Simulation summary

Formula & Symmetry & System & Functional & Remark & Spin-up minus spin-down electron count in the atom's Voronoi cell [electrons] & Site-projected net spin of s character (PAW sphere) [electrons] & Local p-channel spin population (PAW-sphere projection) [electrons] & Atomic d spin population ρ$_{d}$ (PAW sphere) [electrons] \\
\hline
diamond cubic Si & Fd-3m & In on Si's site next to interstitial C, charge 0, spin 1/2, about Cs symmetry, nucleus: Si with 1 C at 1.83 Å, 3 Si at 2.33 to 2.48 Å and 1 In at 2.74 Å, 1.83 Å from the atom with the most spin & HSE06 & sensitive to the k-mesh & 0.011 & -0.004 & -0.012 & 0.014 \\
monoclinic HfO2 & P21/c & interstitial Fe, charge +3, spin 3/2, about Ci symmetry, nucleus: Fe with 4 O at 1.81 to 1.85 Å and 2 Hf at 2.58 to 2.59 Å, part of the defect and with the most spin & HSE06 & - & 2.795 & 0.037 & 0.023 & 2.712 \\